Relaxed structures from a DFT study of the aqueous equilibrium [Zn(H2O)6]²⁺ + C6H6NO6³⁻ ⇌ [Zn(C6H6NO6)(H2O)2]⁻ + 4 H2O; ligand, in any protonation state: nitrilotriacetate

They can include metastable forms and fragments. Learned potentials proposed many of the starting structures.

A dissolved species (6 C, 8 H, 1 N, 7 O and 1 Zn atoms, charge -1, singlet), relaxed in B3LYP-D4 in a continuum of water:
23
pbc="F F F"
Zn 0.051 -1.39 -0.067
N -0.064 0.797 0.016
C -1.016 1.07 1.099
C -2.033 -0.062 1.315
O -1.719 -1.234 0.895
O -3.082 0.198 1.927
C 1.311 1.217 0.307
C 2.113 0.166 1.09
O 1.724 -1.056 1.017
O 3.123 0.537 1.712
C -0.54 1.181 -1.317
C -0.138 0.181 -2.413
O 0.13 -1.022 -2.052
O -0.138 0.568 -3.594
H -1.555 2.02 0.95
H -0.464 1.158 2.047
H 1.852 1.355 -0.643
H 1.349 2.179 0.843
H -1.641 1.19 -1.314
H -0.208 2.191 -1.604
O 0.068 -3.469 -0.194
H 0.057 -3.93 0.661
H 0.82 -3.845 -0.681

A dissolved species (6 C, 10 H, 1 N, 8 O and 1 Zn atoms, charge -1, singlet), relaxed in B3LYP-D4 in a continuum of water:
26
pbc="F F F"
Zn -0.754 -0.719 -0.561
N 0.587 0.732 0.397
C 0.713 1.843 -0.566
C 0.134 1.604 -1.97
O -0.617 0.593 -2.163
O 0.408 2.455 -2.842
C 1.845 0.003 0.606
C 2.094 -1.111 -0.425
O 1.078 -1.616 -1.009
O 3.269 -1.496 -0.592
C -0.12 1.122 1.625
C -1.649 1.126 1.456
O -2.143 0.383 0.542
O -2.323 1.813 2.248
H 0.184 2.727 -0.178
H 1.768 2.137 -0.681
H 1.805 -0.507 1.58
H 2.715 0.679 0.623
H 0.206 2.105 2.001
H 0.092 0.38 2.409
O -0.879 -2.197 1.077
O -2.09 -1.928 -1.673
H -1.778 -2.357 1.404
H -0.532 -3.073 0.844
H -2.002 -2.882 -1.516
H -2.012 -1.817 -2.635

A dissolved species (6 C, 12 H, 1 N, 9 O and 1 Zn atoms, charge -1, singlet), relaxed in B3LYP-D4 in a continuum of water:
29
pbc="F F F"
Zn 1.201 -0.229 -0.415
N -0.648 0.592 0.509
C -0.307 2.029 0.643
C 0.606 2.567 -0.464
O 1.427 1.743 -0.991
O 0.546 3.78 -0.741
C -1.936 0.478 -0.213
C -2.411 -0.958 -0.501
O -3.525 -1.303 -0.057
O -1.659 -1.705 -1.214
C -0.683 -0.062 1.827
C 0.723 -0.24 2.419
O 1.71 -0.201 1.609
O 0.82 -0.441 3.645
H 0.252 2.185 1.578
H -1.217 2.645 0.709
H -1.823 0.99 -1.181
H -2.723 0.996 0.358
H -1.109 -1.071 1.721
H -1.316 0.489 2.542
O 3.205 -0.716 -0.963
O 0.43 -0.626 -2.397
O 0.714 -2.363 -0.114
H 3.648 -1.311 -0.337
H 3.285 -1.151 -1.828
H -0.454 -1.009 -2.128
H 0.233 0.211 -2.846
H -0.211 -2.386 -0.458
H 1.223 -2.933 -0.712

A dissolved species (6 C, 8 H, 1 N, 7 O and 1 Zn atoms, charge -1, singlet), relaxed in B3LYP-D4 in a continuum of water:
23
pbc="F F F"
Zn -0.48 -0.491 -1.214
N 0.225 0.266 0.72
C 0.943 -0.868 1.311
C 1.53 -1.828 0.263
O 1.002 -1.828 -0.907
O 2.449 -2.588 0.61
C -1.003 0.638 1.431
C -2.232 -0.169 0.984
O -2.195 -0.72 -0.175
O -3.217 -0.21 1.741
C 1.082 1.403 0.367
C 0.674 2.081 -0.951
O 0.003 1.384 -1.795
O 1.053 3.246 -1.158
H 0.235 -1.472 1.899
H 1.742 -0.544 1.997
H -0.891 0.558 2.524
H -1.242 1.689 1.207
H 1.124 2.158 1.168
H 2.11 1.041 0.208
O -1.134 -1.23 -3.053
H -1.193 -0.568 -3.762
H -0.587 -1.947 -3.414

A dissolved species with 12 outer waters (6 C, 32 H, 1 N, 19 O and 1 Zn atoms, charge -1, singlet), relaxed in B3LYP-D4 in a continuum of water:
59
pbc="F F F"
Zn 0.48 -0.002 0.028
N 0.997 0.86 2.007
C 1.613 -0.244 2.752
C 2.292 -1.272 1.845
O 1.931 -1.299 0.615
O 3.117 -2.056 2.347
C -0.28 1.312 2.568
C -1.473 0.494 2.071
O -1.326 -0.154 0.967
O -2.533 0.527 2.716
C 1.923 1.954 1.693
C 1.649 2.584 0.324
O 1.054 1.86 -0.552
O 2.047 3.742 0.102
H 0.828 -0.798 3.289
H 2.333 0.111 3.507
H -0.276 1.321 3.67
H -0.476 2.344 2.238
H 1.92 2.737 2.468
H 2.947 1.554 1.639
O -0.044 -0.895 -1.699
H -0.697 -0.39 -2.256
H 0.689 -1.211 -2.291
O -4.933 -0.267 1.593
H -5.581 0.39 1.891
H -4.086 -0.008 2.034
O -1.894 0.542 -3.005
H -1.537 1.448 -2.803
H -2.618 0.418 -2.354
O 2.333 -3.454 -0.929
H 2.201 -2.655 -0.356
H 3.055 -3.928 -0.462
O 4.201 -4.21 1
H 3.847 -3.416 1.473
H 5.128 -3.998 0.815
O -1.461 -3.009 1.329
H -1.442 -2.047 1.168
H -1.037 -3.41 0.538
O -2.966 2.991 -0.354
H -3.234 2.048 -0.485
H -3.744 3.513 -0.601
O -0.289 -4.27 -0.887
H -0.659 -3.846 -1.677
H 0.673 -4.041 -0.913
O -0.9 2.945 -2.198
H -1.619 3.083 -1.538
H -0.138 2.63 -1.661
O -3.457 0.287 -0.697
H -4.196 0.083 -0.082
H -2.667 0.034 -0.165
O 2.012 -1.887 -3.137
H 1.733 -2.393 -3.915
H 2.261 -2.564 -2.462
O 3.234 5.271 2.061
H 2.812 4.718 1.359
H 3.527 6.071 1.601
O -2.649 0.191 -5.636
H -2.38 0.31 -4.694
H -2.246 -0.648 -5.901

A dissolved species with 12 outer waters (6 C, 34 H, 1 N, 20 O and 1 Zn atoms, charge -1, singlet), relaxed in B3LYP-D4 in a continuum of water:
62
pbc="F F F"
Zn -0.464 -0.452 0.258
N 0.923 0.965 1.298
C 1.091 2.113 0.385
C 0.136 2.161 -0.807
O -0.69 1.217 -0.978
O 0.229 3.143 -1.585
C 2.166 0.202 1.462
C 2.448 -0.702 0.261
O 1.472 -0.998 -0.494
O 3.618 -1.131 0.113
C 0.254 1.318 2.557
C -1.273 1.214 2.497
O -1.781 0.44 1.622
O -1.943 1.843 3.344
H 0.985 3.064 0.93
H 2.108 2.112 -0.035
H 2.066 -0.47 2.327
H 3.038 0.851 1.646
H 0.536 2.324 2.904
H 0.56 0.606 3.339
O -0.438 -2.226 1.436
O -1.511 -1.515 -1.232
H -1.323 -2.392 1.859
H -0.324 -2.975 0.81
H -1.253 -2.467 -1.185
H -1.248 -1.187 -2.136
O -0.8 3.576 5.132
H -1.544 3.913 5.651
H -1.207 2.946 4.487
O 5.717 -0.337 1.698
H 6.441 -0.927 1.441
H 4.953 -0.62 1.138
O -0.571 2.148 -4.049
H -1.426 2.531 -4.298
H -0.344 2.573 -3.186
O 4.274 -3.452 -1.186
H 4.984 -3.252 -1.814
H 4.07 -2.589 -0.747
O -0.4 -3.969 -0.741
H 0.409 -3.847 -1.306
H -0.72 -4.87 -0.898
O -4.29 -0.592 1.542
H -3.447 -0.087 1.644
H -4.374 -0.678 0.562
O 2.126 5.1 -1.253
H 2.032 5.662 -2.037
H 1.443 4.395 -1.367
O -3.232 1.782 -1.847
H -2.293 1.605 -1.6
H -3.205 1.959 -2.799
O 1.688 -3.121 -2.202
H 1.621 -2.287 -1.675
H 2.593 -3.433 -1.981
O -2.88 -2.721 2.515
H -3.224 -3.562 2.177
H -3.482 -2.024 2.145
O -4.201 -0.755 -1.229
H -3.989 0.174 -1.484
H -3.313 -1.175 -1.232
O -0.763 -0.589 -3.644
H -1.296 -0.923 -4.38
H -0.734 0.392 -3.769

A dissolved species with 12 outer waters (6 C, 36 H, 1 N, 21 O and 1 Zn atoms, charge -1, singlet), relaxed in B3LYP-D4 in a continuum of water:
65
pbc="F F F"
Zn 0.582 0.183 0.148
N -1.155 1.176 1.161
C -0.711 2.587 1.235
C 0.143 3.025 0.045
O 0.922 2.146 -0.454
O 0.079 4.211 -0.337
C -2.48 1.128 0.494
C -3.046 -0.291 0.32
O -4.028 -0.619 1.038
O -2.514 -1.057 -0.536
C -1.177 0.553 2.493
C 0.219 0.164 2.977
O 1.194 0.303 2.185
O 0.316 -0.316 4.138
H -0.068 2.718 2.118
H -1.568 3.266 1.352
H -2.369 1.581 -0.501
H -3.204 1.726 1.071
H -1.76 -0.376 2.455
H -1.659 1.2 3.246
O 2.516 -0.432 -0.361
O -0.336 -0.171 -1.759
O -0.094 -1.832 0.624
H 2.843 -1.099 0.294
H 2.434 -0.923 -1.213
H -1.232 -0.499 -1.472
H -0.493 0.631 -2.33
H -0.997 -1.901 0.258
H 0.447 -2.523 0.166
O -2.026 -1.246 5.237
H -1.174 -0.91 4.858
H -1.967 -2.21 5.16
O -4.305 -0.322 3.834
H -3.481 -0.647 4.257
H -4.141 -0.371 2.869
O 2.223 -2.316 3.891
H 1.566 -1.589 4.027
H 1.74 -3.131 4.095
O 2.809 0.37 -4.218
H 2.832 1.119 -3.567
H 3.67 0.374 -4.662
O 2.709 2.443 -2.462
H 3.555 2.729 -2.088
H 2.095 2.336 -1.689
O 3.266 -2.404 1.368
H 4.209 -2.592 1.487
H 2.88 -2.366 2.283
O 1.622 -3.609 -0.557
H 1.815 -3.098 -1.367
H 2.307 -3.322 0.088
O -0.811 1.848 -3.462
H -0.352 2.708 -3.315
H -0.398 1.48 -4.279
O 1.774 -1.692 -2.703
H 2.223 -1.072 -3.322
H 0.917 -1.252 -2.503
O 0.494 0.743 -5.649
H 0.137 -0.133 -5.858
H 1.359 0.568 -5.206
O 0.604 4.251 -3.058
H 0.428 4.345 -2.091
H 1.465 3.786 -3.07
O -4.489 -3.309 1.232
H -4.046 -3.728 0.479
H -4.318 -2.341 1.109
